Formula	System	Method	Remark	min. O-In bond distance [Å]	Maximum O–In bond length [Å]	O–Si bond length to the adsorbate [Å]
bixbyite In$_2$O$_3$ exposing an adsorbate-free (111) plane	surface O atom (bonded to 3 In, and to Si of the adsorbate; 0.2 Å above the adsorbate-free surface's top heavy atom) beside reacted SiH2I2 (split into H2ISi (on O) and I (on In)), surface concentration Γ = 0.56 nm⁻²	r²SCAN+rVV10	other products may be lower	2.37	2.44	1.62